Simulation summary

compound & space group & system & theory & computed electronic band gap [eV] \\
\hline
GaAl$_{2}$P$_{3}$ & #156 & -0.8% uniaxial strain along [0001] & DFT-LDA & 1.4 \\
VCoGe & #62 & - & HSE06 hybrid DFT & 0.0 \\
CaZrTeO$_{6}$ & #149 & - & DD-r2SCANH & 5.7 \\
C$_{2}$H$_{6}$Cl$_{5}$SeTa & #36 & +3.38% shear strain between [001] and [100] & HSE06+D3(BJ) & 3.3 \\